Simulation summary

crystal; space group; system; method; remark; result
Cu2ZnSnSeS3; P1; Zn vacancy; DD-RSH-CAM; -; "transition level above valence band (-1/-2) 1.00 eV; transition level below conduction band (-1/-2) 0.54 eV"
K2SrP4O12; I-4; K vacancy; r2SCAN with HSE06 band edges; further charges may be stable; emission width at 300 K (electron capture at charge 0) 0.87 eV